* Li4CoH5 (space group I4/m, #87): DFT (r2SCAN) mass per unit volume 2.06 g cm⁻³, decomposition energy (negative if stable) 28 meV/atom, E_coh 2.65 eV/atom
* Sc5ZrN6 (space group C2/m), (10-1) surface: DFT (r2SCAN) r2SCAN-calculated energy of nondissociative adsorption of H2 -0.10 eV
* ZrFe3 (space group P-4m2, #115): DFT (r2SCAN) Wulff-averaged surface energy 2.429 J/m², area fraction of the dominant facet family in the Wulff shape 36 %, flatness of the crystal's equilibrium form 1, elongation of the Wulff shape 1, sphericity Ψ of the equilibrium particle shape 0.98, nanoparticle formation energy (size 5 nm) 0.112 eV/atom
* Ba8Zn15SnO24 (space group Fmm2), (001) surface: DFT (r2SCAN) surface energy γ 0.58 J/m²